DFT results

| Crystal | Space group | System | Method | Result | lab value |
|---|---|---|---|---|---|
| Pt2SrCaO6 | P-6m2 | - | DFT-r2SCAN | volumetric mass density 7.444 g/cc; average nearest-neighbor distance 2.158 Å; cell parameter a 5.332 Å; c lattice constant 5.562 Å; avg. NN distance at the Ca site (6 neighbors) 2.666 Å | - |
| ZnHgCdSe3 | P3m1 | - | DFT-PBE | volumetric mass density 6.077 g/cc; average nearest-neighbor distance 2.589 Å; cell parameter a 4.288 Å; c lattice constant 10.56 Å; avg. NN distance at the Se site (4 neighbors) 2.633 Å | - |
| InNaH4 | R-3m | - | DFT-PBE | volumetric mass density 3.382 g/cc; average nearest-neighbor distance 2.055 Å; cell parameter a 3.871 Å; c lattice constant 16.10 Å; average H-site bond length (first coordination sphere) 2.363 Å | - |
| B2 FeCo | - | -1% (001) biaxial strain | DFT-PBE | volumetric mass density 8.381 g/cc; average nearest-neighbor distance 2.454 Å; minimum first-shell distance around Fe 2.454 Å; d_max from Fe to its first coordination shell 2.454 Å; lattice strain Δd/d0 of the (001) planes 1.139 % | unstrained FeCo (wairauite, Pm-3m): density = 8.2 g/cm³ |
| Ruddlesden-Popper Sr2ZrO4 | I4/mmm | - | DFT-PBEsol | volumetric mass density 5.130 g/cc; average nearest-neighbor distance 2.160 Å; cell parameter a 4.108 Å; c lattice constant 12.68 Å; avg. NN distance at the Zr site (6 neighbors) 2.069 Å | - |
| WC2 | P6422 | - | DFT-PBE | volumetric mass density 12.88 g/cc; average nearest-neighbor distance 2.162 Å; cell parameter a 4.114 Å; c lattice constant 5.484 Å; avg. NN distance at the C site (10 neighbors) 2.294 Å | - |
| Nb4CN3 | Cmmm | - | DFT-PBEsol | volumetric mass density 8.329 g/cc; average nearest-neighbor distance 2.172 Å; cell parameter a 6.222 Å; unit cell dimension b 8.794 Å; c lattice constant 3.102 Å; avg. NN distance at the Nb site (6 neighbors) 2.198 Å | - |
| 2H-WS2 | P63/mmc | - | rVV10 | volumetric mass density 7.376 g/cc; average nearest-neighbor distance 2.440 Å; cell parameter a 3.214 Å; c lattice constant 12.48 Å; avg. NN distance at the S site (3 neighbors) 2.440 Å | density = 7.6 g/cm³ (hexagonal, 298 K), a = 3.18 Å (tungstenite) |
| SnZnMgSe4 | Aem2 | - | DFT-PBEsol | volumetric mass density 4.712 g/cc; average nearest-neighbor distance 2.496 Å; cell parameter a 8.162 Å; unit cell dimension b 8.108 Å; c lattice constant 11.17 Å | - |
| AlPt3 | Pm-3m | +1.6% (001) biaxial strain | DFT-r2SCAN | volumetric mass density 17.02 g/cc; average nearest-neighbor distance 2.749 Å; minimum first-shell distance around Al 2.749 Å; d_max from Al to its first coordination shell 2.795 Å; lattice strain Δd/d0 of the (001) planes -1.763 % | unstrained AlPt3 (phase not stated): density = 17.453 g/cm³ (X-ray) |
| A15 IrCr3 | - | uniaxial [110] strain of +1.6% | DFT-r2SCAN | volumetric mass density 11.79 g/cc; average nearest-neighbor distance 2.361 Å; minimum first-shell distance around Cr 2.291 Å; d_max from Cr to its first coordination shell 2.864 Å; mean ε_trans -0.556 % | - |
| CdZnO2 | R-3m | - | DFT-PBE | volumetric mass density 7.415 g/cc; average nearest-neighbor distance 2.234 Å; cell parameter a 3.200 Å; c lattice constant 15.89 Å; shortest interatomic distance involving Cd 2.361 Å | - |
| Hf3CN2 | Immm | - | DFT-PBEsol | volumetric mass density 13.70 g/cc; average nearest-neighbor distance 2.256 Å; cell parameter a 3.207 Å; unit cell dimension b 4.522 Å; c lattice constant 9.622 Å; avg. NN distance at the Hf site (6 neighbors) 2.266 Å | - |
| SnSiO4 | I41md | - | DFT-PBEsol | volumetric mass density 5.811 g/cc; average nearest-neighbor distance 1.813 Å; cell parameter a 6.381 Å; c lattice constant 5.917 Å; avg. NN distance at the Sn site (6 neighbors) 2.034 Å | - |
| SnCr3O | P-4m2 | - | DFT-PBE | volumetric mass density 7.149 g/cc; average nearest-neighbor distance 2.188 Å; cell parameter a 4.063 Å; c lattice constant 8.179 Å; avg. NN distance at the Cr site (2 neighbors) 2.039 Å | - |
| Ni2Cu | I4/mmm | - | DFT-PBEsol | volumetric mass density 7.865 g/cc; average nearest-neighbor distance 2.359 Å; cell parameter a 3.301 Å; c lattice constant 7.010 Å | - |
| Pt2Ru3 | I4/mmm | - | DFT-PBE | volumetric mass density 15.91 g/cc; average nearest-neighbor distance 2.695 Å; cell parameter a 2.718 Å; c lattice constant 19.59 Å; avg. NN distance at the Ru site (12 neighbors) 2.707 Å | - |
| layered hexagonal AlN | P63/mmc | started as P63/mmc | DFT-PBEsol | volumetric mass density 3.483 g/cc; average nearest-neighbor distance 1.906 Å; cell parameter a 3.302 Å; c lattice constant 4.140 Å; shortest interatomic distance involving Al 1.906 Å | AlN (2H, P63mc): density = 3.26 g/cm³ |
| NaCsF2 | P4/mmm | - | DFT-PBEsol | volumetric mass density 3.723 g/cc; average nearest-neighbor distance 2.769 Å; cell parameter a 3.952 Å; c lattice constant 5.539 Å; avg. NN distance at the Na site (6 neighbors) 2.786 Å | - |
| TaAlCaSrO6 | F-43m | - | DFT-PBEsol | volumetric mass density 6.221 g/cc; average nearest-neighbor distance 2.067 Å; cell parameter a 7.724 Å; avg. NN distance at the Al site (6 neighbors) 1.891 Å | - |
| PbSnBa2O6 | P4/mmm | P4/mmm atomic arrangement with 33% mixed pairs | DFT-r2SCAN | volumetric mass density 7.699 g/cc; average nearest-neighbor distance 2.255 Å | - |
| ZnSiCl6 | P-3 | - | DFT-r2SCAN | volumetric mass density 2.764 g/cc; average nearest-neighbor distance 2.247 Å; cell parameter a 6.088 Å; c lattice constant 17.19 Å | - |
| α-Fe | - | uniaxial [110] strain of +0.75% | DFT-PBEsol | volumetric mass density 8.398 g/cc; average nearest-neighbor distance 2.423 Å; minimum first-shell distance around Fe 2.423 Å; d_max from Fe to its first coordination shell 2.436 Å; mean ε_trans -0.211 % | unstrained Fe (α (bcc), Im-3m): density = 7.86 g/cm³ |
| In4C2Ge | R3m | - | rev-vdW-DF2 | volumetric mass density 6.331 g/cc; average nearest-neighbor distance 2.439 Å; cell parameter a 3.579 Å; c lattice constant 39.43 Å; average In-site bond length (first coordination sphere) 2.372 Å | - |